{"compound": "LuNi2B2C", "space_group": "I4/mmm", "system": "Mn substituting for Ni, 1 in 10", "method": "r2SCAN+rVV10", "remark": "doubtful: it includes the strain energy of another functional's geometry", "energy of substitution [eV]": 0.45}
{"compound": "NbMoS2Se2", "space_group": "P-6m2", "system": "Cr substituting for Mo, 1 in 4", "method": "MACE-MPA-0 (machine-learned potential)", "remark": "doubtful: it includes the strain energy of another functional's geometry", "energy of substitution [eV]": 1.28}
{"compound": "MgZnSe₂", "space_group": "P3m1, trigonal", "system": "neutral Zn self-interstitial, pure-element reservoirs, 36-atom supercell", "method": "MACE-MPA-0 (machine-learned potential)", "formation enthalpy [eV]": 1.71}
{"compound": "BaBiO₂Cl", "space_group": "Cmcm, orthorhombic", "system": "(100) surface plane, film thickness 8.7 Å", "method": "r²SCAN", "electron affinity [eV]": 2.70}